Simulation summary

monoclinic Mn6O5F7 (C2, No. 5) / DFT-HSE06 / calculated band gap 0.43 eV
orthorhombic HfSnO4 (Cmmm, No. 65) / DFT-HSE06 / calculated band gap 4.12 eV